DFT results

wurtzite GaN in P63mc, Al on Ga's site next to interstitial N, charge +2, spin 1/2, about C1 symmetry, nucleus: Ga with 4 N at 1.88 to 2.12 Å, 2.62 Å from the atom with the most spin by DD-PBE0 on HSE06 geometries -> e²qQ/h for ⁶⁹Ga 80.2 MHz, atomic spin population (Voronoi partitioning) 0.022 electrons